Simulation summary

* Ba2Pd6InBi (C2/m): r2SCAN electric field gradient V_zz at Ba 1.93 ×10²¹ V/m², η of the EFG at Ba 0.10, Ba quadrupolar coupling constant C_Q (absolute value) 11.0 MHz, highest pure quadrupole resonance frequency of barium 5.51 MHz, electric field gradient V_zz at In -25.7 ×10²¹ V/m², η of the EFG at In 0.09